First-principles data

## a-SiO2 with a surface OH coverage of 4.1 per nm², reaction O-H* + Ru(EtCp)(dmpd) → O-Ru(EtCp)* + Hdmpd (Ru(EtCp)(dmpd) = (2,4-dimethylpentadienyl)(ethylcyclopentadienyl)ruthenium) at a full inhibitor layer of bis(dimethylamino)dimethylsilane (bound by SiMe2(NMe2)2 + H* → SiC4H12N* + C2H7N; 2.1 per nm²), less one molecule per cell,, 1.45 nm² cell, gas at 10 Pa
transition-state theory on ωB97M-V//r2SCAN+rVV10 results
remark: not checked against measurements; one patch of a glass that a learned potential made; the reference layer relaxed to a lower form; the slab has a lower form; with estimated vibrations
E_A (Arrhenius) for volatile product desorption at 250 °C: 0.76 eV
decadic logarithm of the rate constant for release of the gaseous product from the surface in s⁻¹ at 250 °C: 12.3

## O(2×1)/Mo(110) with threefold-hollow adsorption at θ_O = 0.5, O atom (bonded to C, and to 2 Mo of the surface) of intact adsorbed tBuCOOH, coverage 0.89 per nm²
r2SCAN ΔSCF on r2SCAN+rVV10 geometries results
remark: its lab check passed, but had no case like this
O 1s core-level binding energy relative to E_F (calibrated against one experimental peak): 532.68 eV

## single Sn atom on free-standing monolayer 1H-MoSe2 with a V_MoSe3 vacancy complex (one Mo and three neighbouring Se, cut from the upper face)
HSE06+rVV10 on r2SCAN+rVV10 geometries results
remark: not checked against measurements; the top is a crossing of two electronic states; assumes that the spin changes freely; leaving the opening costs more
out-of-plane diffusion barrier across the sheet from the top side, from the landing site: 0.25 eV
crossing barrier from the lower face to the upper face, with the landed adatom as initial state: 0.38 eV

## BaIn (Cmcm), r2SCAN structure, axes c < a < b
r2SCAN results
(ρ₀λ)_a, constant mean free path: 57.7 ×10⁻¹⁶ Ω m²
(ρ₀λ)_b, constant mean free path: 69.1 ×10⁻¹⁶ Ω m²
(ρ₀λ)_c, constant mean free path: 57.9 ×10⁻¹⁶ Ω m²
resistivity times electron mean free path (same λ for all states, from the directional mean of the conductivity): 61.1 ×10⁻¹⁶ Ω m²

## surface dissociation step CH3CH2CH2C* + * → CH3CH2CHC* + H* on Ni/Si-terminated NiSi(111)
optB88-vdW//rev-vdW-DF2 results
remark: the same calculation in rev-vdW-DF2 missed its lab check
barrier height from the adsorbed reactant to the transition state: 0.75 eV

## reaction Zr(OH)3(g) + e⁻ → Zr(OH)2⁺(g) + OH(g) + 2e⁻
r2SCAN-D4//ωB97X-D3(BJ) results
remark: not checked against measurements
thermochemical threshold at 0 K: 11.69 eV

## bare Ru(0001) slab, reaction [C7H5O]* + Hf(NMe2)4 → NMe2* + [C7H5O]Hf(NMe2)3* (Hf(NMe2)4 = tetrakis(dimethylamido)hafnium) at a full inhibitor layer of benzaldehyde (bound by benzaldehyde → C7H5O* + ½ H2; 2.5 per nm²), less one molecule per cell,, 1.57 nm² cell
r2SCAN+rVV10 results
remark: not checked against measurements
energy of the adsorbed products relative to the separated reactants: -1.99 eV

## vacant O site in amorphous In–Ga–Zn oxide (In:Ga:Zn = 3:1:2), 168-atom sample no. 2
HSE06 (relaxed in HSE06) + transition-state theory with r2SCAN prefactors results
remark: a learned potential made the glass; not checked against measurements
lg(D / cm² s⁻¹) at 100 °C for q = +2: -21.2
lg(D / cm² s⁻¹) at 200 °C for q = +2: -17.2
lg(D / cm² s⁻¹) at 300 °C for q = +2: -14.6
lg(D / cm² s⁻¹) at 400 °C for q = +2: -12.8